DFT results

Calculations on SrB6 [#221] with SevenNet-l3i5 (machine-learned potential) yield an average volume per atom of 10.6 Å^3/atom.
With EAM (force field), we obtain for NiPdCoFe3 [#38] an average volume per atom of 12.1 Å^3/atom.